Computed values

gas-phase reaction BiH2(NEt2) → BiH + HNEt2 by transition-state theory on r2SCAN-D4//PBE0-D3(BJ) (remark: not checked against measurements; the products need a change of spin) => log10 of the high-pressure-limit rate constant in s⁻¹ at 200 °C -0.2, log10 of the high-pressure-limit rate constant in s⁻¹ at 300 °C 2.2, log10 of the high-pressure-limit rate constant in s⁻¹ at 400 °C 3.8
gas-phase reaction SiCl3(StBu) → SiCl3(SH) + Me2C=CH2 by transition-state theory on PBE0-D3(BJ) (remark: not checked against measurements) => log10 of the high-pressure-limit rate constant in s⁻¹ at 200 °C -4.9, log10 of the high-pressure-limit rate constant in s⁻¹ at 300 °C -1.5, log10 of the high-pressure-limit rate constant in s⁻¹ at 400 °C 0.8
gas-phase reaction SiMe3(NMe2) → SiHMe3 + MeN=CH2 by transition-state theory on ωB97M-V//PBE0-D3(BJ) (remark: not checked against measurements) => log10 of the high-pressure-limit rate constant in s⁻¹ at 200 °C -24.9, log10 of the high-pressure-limit rate constant in s⁻¹ at 300 °C -18.2, log10 of the high-pressure-limit rate constant in s⁻¹ at 400 °C -13.6
gas-phase reaction Bi(NiPr2)3 → Bi(NHiPr)(NiPr2)2 + propene by transition-state theory on r2SCAN-D4//PBE0-D3(BJ) (remark: not checked against measurements) => log10 of the high-pressure-limit rate constant in s⁻¹ at 200 °C -11.3, log10 of the high-pressure-limit rate constant in s⁻¹ at 300 °C -7.0, log10 of the high-pressure-limit rate constant in s⁻¹ at 400 °C -3.9
gas-phase reaction SnH3(OiPr) → SnH2 + iPrOH by transition-state theory on r2SCAN-D4//PBE0-D3(BJ) (remark: not checked against measurements) => log10 of the high-pressure-limit rate constant in s⁻¹ at 200 °C -6.2, log10 of the high-pressure-limit rate constant in s⁻¹ at 300 °C -2.7, log10 of the high-pressure-limit rate constant in s⁻¹ at 400 °C -0.3
gas-phase reaction SiF3(NHiPr) → SiF3(NH2) + propene by transition-state theory on CCSD(T)//PBE0-D3(BJ) (remark: not checked against measurements) => log10 of the high-pressure-limit rate constant in s⁻¹ at 200 °C -20.6, log10 of the high-pressure-limit rate constant in s⁻¹ at 300 °C -14.7, log10 of the high-pressure-limit rate constant in s⁻¹ at 400 °C -10.5
gas-phase reaction SnMe3(vinyl) → SnHMe3 + C2H2 by transition-state theory on ωB97M(2)//PBE0-D3(BJ) (remark: not checked against measurements) => log10 of the high-pressure-limit rate constant in s⁻¹ at 200 °C -24.0, log10 of the high-pressure-limit rate constant in s⁻¹ at 300 °C -17.4, log10 of the high-pressure-limit rate constant in s⁻¹ at 400 °C -12.8
the gas-phase reaction Sr(NEtMe)2 → SrH(NEtMe) + MeN=CHMe by transition-state theory on ωB97M(2)//PBE0-D3(BJ) (remark: not checked against measurements; the saddle lies below the separated products) => log10 of the high-pressure-limit rate constant in s⁻¹ at 200 °C 3.0, log10 of the high-pressure-limit rate constant in s⁻¹ at 300 °C 5.6, log10 of the high-pressure-limit rate constant in s⁻¹ at 400 °C 6.9
gas-phase reaction GeH3Ph → GeH2 + C6H6 by transition-state theory on CCSD(T)//PBE0-D3(BJ) (remark: not checked against measurements) => log10 of the high-pressure-limit rate constant in s⁻¹ at 200 °C -13.1, log10 of the high-pressure-limit rate constant in s⁻¹ at 300 °C -8.5, log10 of the high-pressure-limit rate constant in s⁻¹ at 400 °C -5.2
gas-phase reaction HfCl3(NHMe) → HfHCl3 + HN=CH2 by transition-state theory on ωB97M(2)//PBE0-D3(BJ) (remark: not checked against measurements; the saddle lies below the separated products) => log10 of the high-pressure-limit rate constant in s⁻¹ at 200 °C -8.5, log10 of the high-pressure-limit rate constant in s⁻¹ at 300 °C -4.5, log10 of the high-pressure-limit rate constant in s⁻¹ at 400 °C -1.9
gas-phase reaction Hf(vinyl)4 → HfH(vinyl)3 + C2H2 by transition-state theory on r2SCAN-D4//ωB97M-V (remark: not checked against measurements; the saddle lies below the separated products) => log10 of the high-pressure-limit rate constant in s⁻¹ at 200 °C -6.7, log10 of the high-pressure-limit rate constant in s⁻¹ at 300 °C -3.2, log10 of the high-pressure-limit rate constant in s⁻¹ at 400 °C -0.7
gas-phase reaction Hf(NMe2)3(OEt) → HfH(NMe2)3 + MeCHO by transition-state theory on ωB97M(2)//PBE0-D3(BJ) (remark: not checked against measurements; the saddle lies below the separated products; a lower saddle may have been missed) => log10 of the high-pressure-limit rate constant in s⁻¹ at 200 °C -10.6, log10 of the high-pressure-limit rate constant in s⁻¹ at 300 °C -6.5, log10 of the high-pressure-limit rate constant in s⁻¹ at 400 °C -3.6
gas-phase reaction Ga(OEt) → Ga(OH) + C2H4 by transition-state theory on PBE0-D3(BJ) (remark: not checked against measurements) => log10 of the high-pressure-limit rate constant in s⁻¹ at 200 °C -15.8, log10 of the high-pressure-limit rate constant in s⁻¹ at 300 °C -10.6, log10 of the high-pressure-limit rate constant in s⁻¹ at 400 °C -6.9
gas-phase reaction InMe2(NHtBu) → InMe2(NH2) + Me2C=CH2 by transition-state theory on ωB97M(2)//PBE0-D3(BJ) (remark: not checked against measurements) => log10 of the high-pressure-limit rate constant in s⁻¹ at 200 °C -17.1, log10 of the high-pressure-limit rate constant in s⁻¹ at 300 °C -11.8, log10 of the high-pressure-limit rate constant in s⁻¹ at 400 °C -8.0
gas-phase reaction BiH2Et → BiH + C2H6 by transition-state theory on PBE0-D3(BJ) (remark: not checked against measurements; a structure keeps a stray imaginary mode; the products need a change of spin) => log10 of the high-pressure-limit rate constant in s⁻¹ at 200 °C -2.3, log10 of the high-pressure-limit rate constant in s⁻¹ at 300 °C 0.4, log10 of the high-pressure-limit rate constant in s⁻¹ at 400 °C 2.4
the gas-phase reaction BMe2(NiPr2) → BMe2(NHiPr) + propene by transition-state theory on CCSD(T)//PBE0-D3(BJ) (remark: not checked against measurements) => log10 of the high-pressure-limit rate constant in s⁻¹ at 200 °C -23.8, log10 of the high-pressure-limit rate constant in s⁻¹ at 300 °C -17.1, log10 of the high-pressure-limit rate constant in s⁻¹ at 400 °C -12.4
gas-phase reaction SiH3(NHiPr) → SiH3(NH2) + propene by transition-state theory on r2SCAN-D4//PBE0-D3(BJ) (remark: not checked against measurements) => log10 of the high-pressure-limit rate constant in s⁻¹ at 200 °C -18.3, log10 of the high-pressure-limit rate constant in s⁻¹ at 300 °C -12.7, log10 of the high-pressure-limit rate constant in s⁻¹ at 400 °C -8.8
the gas-phase reaction InCl2(NHiPr) → InCl2(NH2) + propene by transition-state theory on PBE0-D3(BJ) (remark: not checked against measurements) => log10 of the high-pressure-limit rate constant in s⁻¹ at 200 °C -14.7, log10 of the high-pressure-limit rate constant in s⁻¹ at 300 °C -9.8, log10 of the high-pressure-limit rate constant in s⁻¹ at 400 °C -6.3
gas-phase reaction MoHCl3(NCMe)2 → MoCl2(NCMe)2 + HCl, NCMe: acetonitrile by transition-state theory on ωB97M-V//PBE0-D3(BJ) (remark: not checked against measurements; the products need a change of spin) => log10 of the high-pressure-limit rate constant in s⁻¹ at 200 °C -1.9, log10 of the high-pressure-limit rate constant in s⁻¹ at 300 °C 0.9, log10 of the high-pressure-limit rate constant in s⁻¹ at 400 °C 2.9
the gas-phase reaction Sb(NiPr2)3 → SbH(NiPr2)2 + iPrN=CMe2 by transition-state theory on PBE0-D3(BJ) (remark: not checked against measurements) => log10 of the high-pressure-limit rate constant in s⁻¹ at 200 °C -10.2, log10 of the high-pressure-limit rate constant in s⁻¹ at 300 °C -6.0, log10 of the high-pressure-limit rate constant in s⁻¹ at 400 °C -3.1
the gas-phase reaction AlMe2(NEtMe) → AlMe2(NHMe) + C2H4 by transition-state theory on ωB97M-V (remark: not checked against measurements) => log10 of the high-pressure-limit rate constant in s⁻¹ at 200 °C -19.0, log10 of the high-pressure-limit rate constant in s⁻¹ at 300 °C -13.3, log10 of the high-pressure-limit rate constant in s⁻¹ at 400 °C -9.2
gas-phase reaction AsH2Me → AsH + CH4 by transition-state theory on r2SCAN-D4//PBE0-D3(BJ) (remark: not checked against measurements; the products need a change of spin) => log10 of the high-pressure-limit rate constant in s⁻¹ at 200 °C -9.0, log10 of the high-pressure-limit rate constant in s⁻¹ at 300 °C -5.1, log10 of the high-pressure-limit rate constant in s⁻¹ at 400 °C -2.3
gas-phase reaction Y(vinyl)3 → YH(vinyl)2 + C2H2 by transition-state theory on PBE0-D3(BJ) (remark: not checked against measurements; the saddle lies below the separated products) => log10 of the high-pressure-limit rate constant in s⁻¹ at 200 °C -5.9, log10 of the high-pressure-limit rate constant in s⁻¹ at 300 °C -1.8, log10 of the high-pressure-limit rate constant in s⁻¹ at 400 °C 1.0
the gas-phase reaction SiH3(nPr) → SiH4 + propene by transition-state theory on ωB97M-V//PBE0-D3(BJ) (remark: not checked against measurements) => log10 of the high-pressure-limit rate constant in s⁻¹ at 200 °C -21.9, log10 of the high-pressure-limit rate constant in s⁻¹ at 300 °C -15.8, log10 of the high-pressure-limit rate constant in s⁻¹ at 400 °C -11.5